DFT results

NaB6 [Pm-3m], (1 1 1) surface plane by PBEsol → surface energy 1.6 J m⁻²
cubic Laves phase ThIr2, (1 0 0) surface plane, slab: large by r2SCAN → r²SCAN adsorption energy of O -2.16 eV, CO adsorption energy (r2SCAN) -3.34 eV, ΔE(O*) − ΔE(CO*) computed with r2SCAN 1.18 eV
SnSiSe4 [I-4] by HSE06 → calculated smallest direct gap 2.62 eV, calculated Eg^SOC 2.53 eV
Y32Si45 [Cmm2], no spin by r2SCAN → density 4.35 g cm⁻³, cohesive energy of the solid 5.21 eV per atom, total DOS at the Fermi energy 0.338 per eV per atom
CdInAlO4 [Cmcm], gap: HSE06, wavelength: 589, thickness: 500 by r2SCAN with independent particles and HSE06's gap, where absorption reaches 1 per μm (remark: by direct transitions alone, 0.52 eV above the indirect gap) → optical absorption edge taken at α = 1 μm⁻¹ 3.37 eV
HgCd2Se2S [Cmc2_1] by r2SCAN+rVV10, with faces that a learned potential relaxed and DFT didn't → E_form of a 5 nm particle from MLFF-relaxed slabs not re-relaxed in DFT -0.455 eV per atom
Bi2SeS2 [R-3m] by r2SCAN+rVV10 → cell volume per atom 27 A^3/atom
Sc3PTe3 [P21/m] by r2SCAN+rVV10 → E_form -1.5 eV per atom